DFT results

1. rearranged form of amorphous Al2O3 with OH, then modified (OH replaced by Cl: 5.4 per nm²), recoil ejection of AlCl from the surface, kick along the outward normal to the group fragment of 1 Al and 1 Cl as a whole with ligands that it shared with its neighbours, which has 3 Al-O and 1 Cl-Al bonds to the surface and whose Al lies 3.80 Å below the highest atom, 1.11 nm² cell at 0 K: DFT (r2SCAN) (remark: a learned potential made the glass) mean length of its Al-O bonds to the surface (before the kick) 1.76 Å, length of its Cl-Al bond to the surface (before the kick) 2.58 Å, Al-Cl bond length within the group (before the kick) 2.17 Å, total Bader charge of the group (before the kick) 1.65 e, Bader charge of the kicked Al (before the kick) 2.46 e, mean Bader charge of the Al bonded to it (before the kick) 2.47 e